A (100) thin film of RuCuAl4 (with a thickness of about 12 Å) was studied in TM, where its WF equals 4.30 eV. Within r2SCAN+SOC, the (100) surface of RhAl8 (I4/mmm) (4.2 Å film) is found to have a WF of 4.30 eV. The (11-20) surface of Pt2NiCuAl6 (P3m1) (8.3 Å film) was studied in PBEsol, where its WF equals 4.80 eV. Within rVV10, a (100) slab of CaRh2Si2 (I4/mmm, tetragonal) (film 6.1 angstroms in thickness) is found to have a WF of 4.41 eV. A (10-10) slab of Ti3Rh4Au (R-3m, rhombohedral) (film 5.0 angstroms in thickness) was studied in PBEsol, where its WF equals 4.24 eV. Within PBEsol, a (001) slab of η-AuSn4 (Ccce, orthorhombic) (film 13.0 angstroms in thickness) is found to have a WF of 4.25 eV. Within HSE06, a (10-10) film of Ti6SnSb2 (about 12 Å thick (on the ordered crystal's own axes)) is found to have a WF of 3.84 eV. The (010) surface of La3Pd2Sn4 (C2/m) (9.4 Å film) was studied in r²SCAN, where its WF equals 3.61 eV. A (101) slab of Zr2MoGe2 (P4/mbm, tetragonal) (film 9.9 angstroms in thickness) was studied in PBEsol, where its WF equals 3.83 eV. A (101) slab of BaIr2As2 (I4/mmm, tetragonal) (film 15.4 angstroms in thickness) was studied in r2SCAN+D3(BJ)-ATM+SOC, where its WF equals 3.79 eV. A (010) slab of NbPtSi (Pnma, orthorhombic) (film 5.7 angstroms in thickness) was studied in r²SCAN, where its WF equals 4.60 eV. Within PBEsol, a (10-11) slab of Mo3N2 (R-3c, rhombohedral) (film 6.2 angstroms in thickness) is found to have a WF of 4.18 eV. A (100) slab of Sc2In3GaN6 (C2/m, monoclinic) (film 14.4 angstroms in thickness) was studied in r²SCAN, where its WF equals 4.11 eV. A (010) slab of ScZr4In (Cmmm, orthorhombic) (film 21.2 angstroms in thickness) was studied in optB86b-vdW, where its WF equals 4.12 eV. Within r²SCAN, a (101) thin film of Nb2Co (with a thickness of about 10 Å) is found to have a WF of 4.09 eV. Within PBEsol, a (101) thin film of CaCoSb2 (~8 Å thick, indexed on the ordered crystal's axes, outermost Sb replaced by Sn) is found to have a WF of 3.86 eV. A (010) slab of TaMo (C2/m, monoclinic) (film 9.0 angstroms in thickness) was studied in r2SCAN+SOC, where its WF equals 4.64 eV. The (101) surface of HfV2Ga4 (I4/mmm) (8.0 Å film) was studied in HSE06, where its WF equals 4.60 eV. A (100) slab of Sr2Ca2SbBiO (I4mm, tetragonal) (film 11.9 angstroms in thickness) was studied in HSE06 (remark: doubtful), where its WF equals 3.16 eV. Within LDA, a (110) slab of UNi2In (Fm-3m, cubic) (film 9.0 angstroms in thickness) is found to have a WF of 3.45 eV. A (11-20) thin film of YCuP (~8 Å thick, indexed on the ordered crystal's axes, outermost Cu replaced by Co) was studied in r²SCAN (remark: doubtful), where its WF equals 3.62 eV. A (100) slab of Nb2Fe (I4/mmm, tetragonal) (film 6.2 angstroms in thickness) was studied in r²SCAN, where its WF equals 3.89 eV. A (100) slab of Sc2Co2Zn (Immm, orthorhombic) (film 11.8 angstroms in thickness) was studied in r²SCAN, where its WF equals 3.81 eV. The neutral S vacancy (next to 1 Ta and 2 W) in a sheet of TaW2SnS8 (36-atom simulation cell) was studied in HSE06, where its WF equals 6.15 eV. Within r2SCAN+SOC, the (001) surface of Hf6CuZn5 (Immm) (13.8 Å film) is found to have a WF of 4.39 eV. A (001) slab of BaIr4Ge6 (I-42m, tetragonal) (film 4.5 angstroms in thickness) was studied in r2SCAN+rVV10+SOC, where its WF equals 4.93 eV. A (10-11) film of Mn3Sn2 (about 9 Å thick, with Ga for the outermost Sn) was studied in r²SCAN (remark: doubtful: the result may owe much to the strain of another method's geometry), where its WF equals 4.34 eV. A (100) slab of Co5Cu2 (Immm, orthorhombic) (film 4.9 angstroms in thickness) was studied in PBEsol, where its WF equals 4.55 eV. The (110) surface of CoCu3Al4 (P4/mmm) (8.2 Å film) was studied in r2SCAN+rVV10, where its WF equals 4.75 eV. A (110) film of NbPt2 (about 10 Å thick, with Hf for the outermost Nb) was studied in r²SCAN, where its WF equals 4.49 eV. A (110) thin film of Pd8Cu (slab thickness ca. 12 Å, Miller indices {100} in the underlying cubic lattice, Au substitution at the outermost Pd positions) was studied in LDA, where its WF equals 5.60 eV. Within r²SCAN, a (110) slab of TiAuZn2 (F-43m, cubic) (film 6.6 angstroms in thickness) is found to have a WF of 4.46 eV.